With HSE06 (partly with r2SCAN force constants) + T-matrix and Boltzmann transport, we obtain for a substitutional Pd impurity at the Si site (Pd_{Si}) in 3C-silicon carbide (defect charge +2, concentration 1e20 cm⁻³, carrier-phonon scattering not included) (remark: the same calculation in r2SCAN missed its lab check on dopants that give free carriers; the defect's scattering is probably a little low; may not be converged in the phonon mesh; from a small supercell, whose images affect the defect strongly) a κ_lat at room temperature with the defect modeled as a pure force-constant perturbation of 322 W/(m K).